Calculated properties

When Hf₃Ge₂ (space group No. 127) (start: r²SCAN) is calculated with G0W0 from r2SCAN, the G0W0 quasiparticle weight at the Fermi level (r2SCAN starting point) is 0.72, the band narrowing at EF from r2SCAN to G0W0 is 1 % and the width of the occupied bands in r²SCAN-based single-shot GW is 6.18 eV.
When MgIn₃N₄ (space group No. 215) (start: r²SCAN) is calculated with G0W0 from r2SCAN, the G0W0 quasiparticle weight at the Fermi level (r2SCAN starting point) is 0.56, the band narrowing at EF from r2SCAN to G0W0 is 4 % and the width of the occupied bands in r²SCAN-based single-shot GW is 5.50 eV.
When Sc₃HfN₄ (space group No. 221) (start: r²SCAN) is calculated with G0W0 from r2SCAN, the G0W0 quasiparticle weight at the Fermi level (r2SCAN starting point) is 0.73, the band narrowing at EF from r2SCAN to G0W0 is -10 % and the width of the occupied bands in r²SCAN-based single-shot GW is 8.04 eV.
When InNb3S6 (space group P6322) (start: r²SCAN) is calculated with G0W0 from r2SCAN, the G0W0 quasiparticle weight at the Fermi level (r2SCAN starting point) is 0.68, the band narrowing at EF from r2SCAN to G0W0 is -2 % and the width of the occupied bands in r²SCAN-based single-shot GW is 1.18 eV.
We ran G0W0 from r2SCAN on Ta3Nb3O10F8 (space group Cm) (start: r²SCAN) and found that its G0W0 quasiparticle weight at the Fermi level (r2SCAN starting point) is 0.53, its band narrowing at EF from r2SCAN to G0W0 is 4 % and its width of the occupied bands in r²SCAN-based single-shot GW is 0.42 eV.
When Sr2BiSnO6 (space group P21/c) (start: r²SCAN) is calculated with G0W0 from r2SCAN, the G0W0 quasiparticle weight at the Fermi level (r2SCAN starting point) is 0.58, the band narrowing at EF from r2SCAN to G0W0 is -13 % and the width of the occupied bands in r²SCAN-based single-shot GW is 1.08 eV.
We ran G0W0 from r2SCAN on KBa₃Hg₂Sb₂O₁₂ (space group No. 224) (start: r²SCAN) and found that its G0W0 quasiparticle weight at the Fermi level (r2SCAN starting point) is 0.57, its band narrowing at EF from r2SCAN to G0W0 is -2 % and its width of the occupied bands in r²SCAN-based single-shot GW is 7.20 eV.
When MgTa₇O₁₂ (space group No. 146) (start: r²SCAN) is calculated with G0W0 from r2SCAN, the G0W0 quasiparticle weight at the Fermi level (r2SCAN starting point) is 0.62, the band narrowing at EF from r2SCAN to G0W0 is -10 % and the width of the occupied bands in r²SCAN-based single-shot GW is 1.37 eV.
We ran G0W0 from r2SCAN on V2GeC (space group P63/mmc) (start: r²SCAN) and found that its G0W0 quasiparticle weight at the Fermi level (r2SCAN starting point) is 0.66, its band narrowing at EF from r2SCAN to G0W0 is 4 % and its width of the occupied bands in r²SCAN-based single-shot GW is 13.96 eV.
When Sr2PbNbO6 (space group P21/c) (start: r²SCAN) is calculated with G0W0 from r2SCAN, the G0W0 quasiparticle weight at the Fermi level (r2SCAN starting point) is 0.58, the band narrowing at EF from r2SCAN to G0W0 is -5 % and the width of the occupied bands in r²SCAN-based single-shot GW is 1.04 eV.
When TaNbO₃F₃ (space group No. 160) (start: r²SCAN) is calculated with G0W0 from r2SCAN, the G0W0 quasiparticle weight at the Fermi level (r2SCAN starting point) is 0.55, the band narrowing at EF from r2SCAN to G0W0 is 9 % and the width of the occupied bands in r²SCAN-based single-shot GW is 0.43 eV.
We ran G0W0 from r2SCAN on Ba₂HfNbO₆ (space group No. 225) (start: r²SCAN) and found that its G0W0 quasiparticle weight at the Fermi level (r2SCAN starting point) is 0.58, its band narrowing at EF from r2SCAN to G0W0 is 9 % and its width of the occupied bands in r²SCAN-based single-shot GW is 0.55 eV.